{"formula": "CaSb3O4I3", "sg": "Cm, No. 8", "xc": "optB86b-vdW", "calculated density [g/cm^3]": 5.86}
{"formula": "Nb3Te", "sg": "Pm-3n", "xc": "anisotropic Eliashberg theory in r²SCAN", "Tc (anisotropic Eliashberg, r2SCAN) [K]": 3.9, "experiment": "superconducting temperature = 2.5 K (A15)"}
{"formula": "pyrochlore lutetium stannate", "xc": "r²SCAN, of the electrons alone, at long wavelengths", "index of refraction (n)": 2.016, "birefringence": 0.000}
{"formula": "Pb3Te2Br2", "sg": "C2/m", "xc": "r²SCAN's bands fitted to HSE06's (with spin-orbit coupling)", "band gap (+) or band overlap (−) of the band structure used, in HSE06 with SOC [eV]": 0.82}